Simulation summary

## As vacancy in the interface region of Al2O3 on As-terminated GaAs(001), 9.4 Å into the GaAs from interface 1, the upper As-terminated (001) face of GaAs against Al2O3, at a site bonded to 4 Ga
HSE06 hybrid DFT results
remark: one site in one model; shallow levels aren't counted; the defect moves or rebonds away from this site
stable charge state at the VBM of GaAs: 1 e
lowest-energy charge state with the Fermi level at the GaAs CBM: -3 e